According to DFT-r2SCAN, BaNiIrP2 (I-4m2, tetragonal) has a quadrupole coupling size (Ni) of 12.8 MHz, a highest NQR line (Ni) of 6.38 MHz, a field gradient Vzz (P) of -1.45 ×10²¹ V/m² and a field gradient's asymmetry (P) of 0.27.
At the DFT-r2SCAN level, Au5Sb (C2/m, monoclinic) shows a plasma frequency of 6.55 eV, a rms Fermi velocity of 9.40 ×10⁵ m/s, a resistivity times mean free path of 11.4 ×10⁻¹⁶ Ω m², a lowest plasma frequency of 6.23 eV, a highest plasma frequency of 6.81 eV and a resistivity times mean free path along best axis of 10.5 ×10⁻¹⁶ Ω m².
According to DFT-r2SCAN, TiFePt14 (P4/mmm) has an electrons per atom (filled shells, Ti 3d) of 2.7, a band centre from the Fermi level (filled shells, Ti 3d) of -3.05 eV, an electrons per atom (filled shells, Fe 3d) of 6.3, a band centre from the Fermi level (filled shells, Fe 3d) of -4.07 eV, an electrons per atom (filled shells, Pt 5d) of 8.9 and a band centre from the Fermi level (filled shells, Pt 5d) of -3.51 eV.
According to DFT-r2SCAN, Cu6SnWSe8 (F-43m, cubic) has a gap slope with pressure of 24.5 meV/GPa, a calculated gap slope with log volume of -1.30 eV and a hydrostatic bulk modulus of 53.0 GPa.
At the DFT-r2SCAN level, VRh2Pt (Ama2, orthorhombic) shows a net moment of 0.00 μB/atom.
At the DFT-r2SCAN level, RaNpO3 (Imma, orthorhombic) shows an electron mass (along c) of 3.7 m_e, an electron mass (along b) of 3.8 m_e and an electron mass (along a) of 4.7 m_e.
According to DFT-r2SCAN, Ba3Sr6Pt (R-3m, rhombohedral) has a site moments (Ba) of 0.12 μB.
According to DFT-r2SCAN, Th3Au2Si4 (C2/m, monoclinic) has a colour CIELAB (L*) of 76, a colour CIELAB (a*) of 4, a colour CIELAB (b*) of 4 and a colour CIELAB (C*) of 5.
According to DFT-r2SCAN, TaCo5 (Cmmm, orthorhombic) has a magnetisation of 1.07 T and a spin polarisation at Fermi level of -63 %.
According to DFT-r2SCAN, GdIrCu (Imma, orthorhombic) has a colour CIELAB (L*) of 80, a colour CIELAB (a*) of 0.00, a colour CIELAB (b*) of 1 and a colour CIELAB (C*) of 1.
According to r2SCAN+U, Ba2UVO6 (R-3m, rhombohedral) has a nearest neighbours (V–O) of 2.04 Å, a nearest neighbours (U–O) of 2.15 Å and a nearest neighbours (Ba–O) of 2.95 Å.
According to DFT-r2SCAN, Pd8ZnSb2 (Immm, orthorhombic) has an electrons per atom (filled shells, Pd 4d) of 9.4, a band centre from the Fermi level (filled shells, Pd 4d) of -2.97 eV, an electrons per atom (filled shells, Zn 3d) of 10, a band centre from the Fermi level (filled shells, Zn 3d) of -7.14 eV, an electrons per atom (filled shells, Sb 5s) of 1.5 and a band centre from the Fermi level (filled shells, Sb 5s) of -10.45 eV.
According to DFT-HSE06, Sr2IrTaO6 (Fm-3m, cubic) has a calculated band gap of 3.48 eV.
According to DFT-r2SCAN, CsRb2Tl3F6 (C2/m, monoclinic) has an electron mass (at 16° from [10−1]) of 0.40 m_e, an electron mass (along b) of 0.54 m_e and an electron mass (at 26° from [101]) of 0.58 m_e.
According to DFT-r2SCAN, Sc2AgZn6 (P6/mmm, hexagonal) has a field gradient Vzz (Zn) of -7.52 ×10²¹ V/m², a field gradient's asymmetry (Zn) of 0.81, a quadrupole coupling size (Zn) of 22.2 MHz and a highest NQR line (Zn) of 6.06 MHz.
According to DFT-r2SCAN, CaMgZn2Al (I-4m2, tetragonal) has a bulk modulus of 55 GPa.
According to DFT-r2SCAN, CeCoSb2 (P4/nmm, tetragonal) has an interband ε2 (3 eV) of 11 and an interband ε2 (5 eV) of 8.0.
According to DFT-r2SCAN, Cr3PtP4 (Pm, monoclinic) has a mean Bader charge (Cr) of 0.99 e, a mean Bader charge (Pt) of -0.32 e and a mean Bader charge (P) of -0.67 e.
According to DFT-r2SCAN, ordered Ba0.25Sr0.75Al2 (P3m1, trigonal) has a wavelength (dip in reflectance) of 540 nm and a reflectance (dip in reflectance) of 55 %.
At the DFT-r2SCAN level, Sr3Rh2 (Cmmm, orthorhombic) shows an absorption of a small sphere in water (400 to 700 nm) of 21 μm²/μm³ and an absorption of a small sphere in water (700 to 1350 nm) of 7.4 μm²/μm³.
At the DFT-r2SCAN level, AcPdSbH (P3m1, trigonal) shows a plasma frequency of 3.88 eV, a rms Fermi velocity of 7.10 ×10⁵ m/s, a resistivity times mean free path of 23.8 ×10⁻¹⁶ Ω m², a lowest plasma frequency of 3.12 eV, a highest plasma frequency of 5.06 eV and a resistivity times mean free path along best axis of 14.2 ×10⁻¹⁶ Ω m².
According to r2SCAN+rVV10, Y10Bi3Sb3 (P-62m) has a volume of 28.0 Å³/atom.
At the r2SCAN+rVV10 level, Zr2NbS6 (C2/m, monoclinic) shows a nearest neighbours (Nb–S) of 2.48 Å and a nearest neighbours (Zr–S) of 2.54 Å.
At the DFT-r2SCAN level, Pt2PdIn (P4/mmm, tetragonal) shows a states at the Fermi level per eV per atom of its element (Pt 5d) of 0.91, a states at the Fermi level per eV per atom of its element (Pd 4d) of 0.94, a states at the Fermi level per eV per atom of its element (In 5s) of 0.18 and a states at the Fermi level per eV per atom of its element (In 5p) of 0.11.